{"formula": "ScGe3", "sg": "#221", "case": "(111) face", "xc": "DFT (r2SCAN)", "surface energy σ [J/m2]": 0.43}
{"formula": "CuCrO4", "sg": "Cmcm", "xc": "r2SCAN+U", "E_form [eV atom⁻¹]": -1.36}